Calculated properties

| Compound | Space group | Method | Strongest infrared line [cm-1] | Strongest infrared line's intensity [km/mol] | Total infrared intensity [km/mol] | Highest polar longitudinal frequency [cm-1] |
|---|---|---|---|---|---|---|
| Ba2YInSe5 | Cmc21, no. 36 | r²SCAN+rVV10 and r²SCAN | 153 | 430 | 1973 | 250 |